[r2SCAN] CaNiGa intermetallic [No. 129]: shear modulus = 28 GPa, Young's modulus = 72 GPa
[r2SCAN] Tl2ZrO5 (thallium zirconium oxide) [No. 62]: shear modulus = 42 GPa, Young's modulus = 113 GPa
[r2SCAN] ZnAlIO6 [No. 163]: shear modulus = 69 GPa, Young's modulus = 178 GPa
[r²SCAN+rVV10] Ba3SnSi3Se [Cc]: shear modulus = 23 GPa, Young's modulus = 57 GPa
[r²SCAN+rVV10] RaZrO3 (radium zirconium oxide) [No. 221]: shear modulus = 102 GPa, Young's modulus = 254 GPa
[r2SCAN] Ir2Ge5 (iridium germanide) [No. 15]: shear modulus = 65 GPa, Young's modulus = 171 GPa
[r2SCAN] IrMo2O6 (iridium molybdenum oxide) [No. 136]: shear modulus = 110 GPa, Young's modulus = 292 GPa
[r2SCAN] Na4LiCu5O6F2 [P21/m]: shear modulus = 30 GPa, Young's modulus = 75 GPa
[r2SCAN] NbFeSn intermetallic [No. 189]: shear modulus = 61 GPa, Young's modulus = 160 GPa
[r²SCAN+rVV10] BaCaSi (barium calcium silicide) [No. 189]: shear modulus = 22 GPa, Young's modulus = 55 GPa
[r2SCAN] CsGaH3 (cesium gallium hydride) [No. 2]: shear modulus = 4 GPa, Young's modulus = 12 GPa
[r²SCAN+rVV10] sylvanite AgAuTe4: shear modulus = 21 GPa, Young's modulus = 53 GPa
[r2SCAN] K2ZnP2O7 [P42/mnm]: shear modulus = 28.6 GPa, Young's modulus = 72.5 GPa
[r2SCAN] Lu2ZnSe4 (lutetium zinc selenide) [No. 166]: shear modulus = 29 GPa, Young's modulus = 76 GPa
[PBEsol] KBaPt3AuTl2In2 [No. 6]: shear modulus = 14 GPa, Young's modulus = 39 GPa
[r2SCAN] CuHg2GaS4 (copper mercury gallium sulfide) [No. 121]: shear modulus = 22 GPa, Young's modulus = 60 GPa